Simulation summary

Compound	Space group	Case	Theory	Valence band maximum below the vacuum level [eV]
anti-B-sesquioxide-type Mg3N2(100) slab	-	15.3 Å film	HISS	4.9
Mg2MnI6	P-31m	sheet, 1 layer	HSE06 hybrid DFT	6.8
BiCa2CdSb(100) slab	Cmc21, no. 36	7.0 Å film	HSE06 hybrid DFT	4.2
MgS3Zn2(100) slab	Cmc21, no. 36	11.6 Å film	LAK	6.9